Computed values

| formula | space group | system | functional | remark | result |
|---|---|---|---|---|---|
| Zr | P6₃/mmc | Ti_Zr at the prismatic ⟨a⟩ edge dislocation, b = 1/3⟨11-20⟩, line direction [0001], slip plane (1-100), one defect per 10.2 Å of dislocation line | DFT-PBEsol | the same calculation in r2SCAN missed its lab check in other metals | binding energy to the dislocation (positive if they attract) 0.17 eV |
| Ru(C2H5)Cp(CO)2 adsorbed on Ru(0001) precovered with 7.5 O per nm² | - | 1.59 nm² of surface per periodic cell | optB88-vdW//rev-vdW-DF2 | the same calculation in rev-vdW-DF2 missed its lab check on clean surfaces; an adsorbed state may be short-lived | adsorption energy (negative if bound) -2.06 eV; change in adsorption energy from the clean surface (positive if weaker) 0.58 eV |
| HfZrO₄ | Pc | tantalum dopant on a hafnium site next to a magnesium dopant on a hafnium site, polar orthorhombic phase, Hf and Zr in alternate (001) planes, charge -2, spin 1/2, about C1 symmetry, nucleus: Zr with 7 O at 2.04 to 2.27 Å, 3.41 Å from the atom with the most spin | DFT-HSE06 | hardly checked against measurements for such a metal; the isotropic part lacks core polarization | axial ⁹¹Zr hyperfine coupling b (A∥ = a + 2b) -0.55 MHz |
| fluorinated ZnO(10-10) surface of wurtzite, 11.9 F per nm² | - | O atom (bonded to H and C; donating an H bond to O) of intact adsorbed acetylacetone (enol), adsorbed at an areal density of 0.75/nm² | r2SCAN ΔSCF on r2SCAN+rVV10 geometries | not checked against measurements; the surface is metastable, as it has a lower form; at best metastable, as a reacted form is lower; a bond of the surface opens | core-level O 1s binding-energy shift (relative to O bonded to H and C in gaseous Hacac) 1.41 eV; initial-state part of the O 1s shift (relative to O bonded to H and C in gaseous Hacac) 2.58 eV; final-state (screening) part of the O 1s shift (relative to O bonded to H and C in gaseous Hacac) -1.17 eV |
| a-In–Ga–Zn–O with cation ratio In:Ga:Zn = 1:1:4 | - | 48 Zn atoms, melt-quench model no. 6, without defects | LAK on r2SCAN geometries | such values missed their lab check; a learned potential made the glass | mean size of the quadrupole coupling C_Q of ⁶⁷Zn (over all) 19.4 MHz; mean size of the quadrupole coupling C_Q of ⁶⁷Zn (over the 43 bonded to 4 O) 19.6 MHz; mean size of the quadrupole coupling C_Q of ⁶⁷Zn (over the 5 bonded to 5 O) 18.3 MHz |
| α-cristobalite SiO₂(101) slab with 4.9 single Si–OH groups per square nanometer of surface | - | reaction O-AlH2(NEtMe2)* + NH3 → O-AlH(NH2)(NEtMe2)* + H2 (co-reactant's ligand exchange; following O-H* + AlH3(NEtMe2) → O-AlH2(NEtMe2)* + H2; the grafted Al is bonded to one O of the surface), calculated in a cell of 1.63 square nanometers | rev-vdW-DF2//r2SCAN+rVV10 | r2SCAN+rVV10 missed its lab check on barriers; a lower path may exist | activation barrier (from the adsorbed state) 0.58 eV; transition-state energy (relative to the separated reactants) -0.14 eV; reverse barrier (from the adsorbed products) 0.81 eV |
| the aqueous conversion of [La(C2H4NO2)2(H2O)5]⁺ (capped square antiprismatic, singlet, ligand bound by 2 amine N and 2 carboxyl O) to [La(C2H4NO2)2(H2O)4]⁺ (dodecahedral, singlet, ligand bound by 2 amine N and 2 carboxyl O) | - | balanced by liquid water; ligand, in any protonation state: glycinate | LC-ωPBE-D3(BJ)/SMD//B3LYP-D4 with no outer waters | not checked against measurements | standard Gibbs energy change at 25 °C -4.6 kJ/mol |
| aminated monoclinic HfO2(001), with 3.8 bridging NH2 and 3.8 bridging OH per nm² | - | surface Hf atom (bonded to 5 O and N, and to Cl of the adsorbate; 1.2 Å below the adsorbate-free surface's top heavy atom) beside intact adsorbed MoO2Cl2, coverage 0.95 per nm² | HSE06 ΔSCF on r2SCAN+rVV10 geometries | its lab check passed, but had no case like this; the surface is metastable, as it has a lower form; less sure for a transition metal in a compound | core-level Hf 4f7/2 binding-energy shift (relative to the substrate's own line) 0.06 eV |
| α-GaN | - | missing gallium atom next to an aluminum dopant on a gallium site, net magnetization 1 μB (q = -2), 0 μB (q = -3) | HISS | this method missed its lab check | transition level above valence band (-2/-3) 2.64 eV; transition level below conduction band (-2/-3) 1.42 eV |
| Ta(NtBu)(NEt2)3 adsorbed on bare AlN(10-10) | - | coverage 0.59 per nm², intact | ωB97M-V//r2SCAN+rVV10 | not checked against measurements; partly dissociated, with a bond stretched by over 18% | adsorption energy (negative if bound) -5.02 eV |
| V_O–NH complex near the a-HfO₂/monolayer WSe₂ interface | - | at a depth of 2.0 Å in amorphous HfO₂ from interface 1 | r2SCAN+rVV10 | one site in one model; the defect moves or rebonds away from this site; includes a wider rearrangement of the stack; a lower structure may be missing; not checked against measurements | passivation reaction energy (negative if exothermic) exchanging atoms with N2 molecules and H2 molecules (Fermi level at mid-gap of monolayer WSe2) -2.42 eV; passivation reaction energy (negative if exothermic) from NH3, releasing H2 (Fermi level at mid-gap of monolayer WSe2) -1.43 eV |
| Ge–Si bond scission in aqueous GeH₃-SiH₃, a molecular model of SiGe, by H2O with the aid of H₃PO₄ | - | 3 additional explicit water molecules, 1 M etchant, direct pathway without adduct formation | r2SCAN-D4/SMD//B3LYP-D4 | this method missed its lab check; the change with temperature is unreliable; ωB97M-V's barriers for Ge and SiGe are far above those from measured etch rates | log10 of the Eyring rate per bond in s⁻¹ (80 °C, 1 mol/L of etchant) -15.0; log10 of the Eyring rate per bond in s⁻¹ (160 °C, 1 mol/L of etchant) -11.4 |
| SiHCl₂ on (CH₃)₃CN-precovered (2.4 nm⁻²) Si-terminated tetragonal MoSi₂(112) | - | 1.65 nm² of surface per periodic cell | RPBE//rev-vdW-DF2 | the same calculation in rev-vdW-DF2 missed its lab check on clean surfaces; the layer rearranges into a higher form than its reference, and a lower one may exist | formation energy (against HCl(g), SiH4(g) and H2(g)) -0.89 eV |
| amorphous Ga-Zn oxide (Ga:Zn = 5:1) | - | O atom (bonded to 3 Ga at 1.86 to 2.12 Å), defect-free, quenched sample 8 | r2SCAN with semicore states | such values missed their lab check; a learned potential made the glass | quadrupole coupling C_Q of ¹⁷O 6.01 MHz |
| a-La₂Hf₂O₇ | - | reaction La-O + H2O → La-OH + H-O of one molecule with one La-O bond, at one 2.5 Å La–O bond chosen for a low-energy product, with the attacked La bonded to 7 O and the leaving O bonded to 2 Hf and 1 La at 105° and 108° to the bond | PBE0-D3(BJ) on r2SCAN+rVV10 geometries | not checked against measurements; a learned potential made the glass; other bonds change too; the search is unsure in glasses with a metal; the energy may include a settling of the glass | energy of the molecule beside the bond before it reacts (relative to the free gas and the empty glass) -0.30 eV |
| monoclinic Ga₂O₃ | - | vanadium dopant on a gallium site, ground-state structure at each charge state q | DFT-r2SCAN | the supercell may bias an open shell's anisotropy; not checked against measurements | lowest principal value of the elastic dipole (positive if it expands the crystal) (charge +1, Fermi level at the valence band top) -2.0 eV; middle principal value of the elastic dipole (positive if it expands the crystal) (charge +1, Fermi level at the valence band top) 0.0 eV; highest principal value of the elastic dipole (positive if it expands the crystal) (charge +1, Fermi level at the valence band top) 0.3 eV |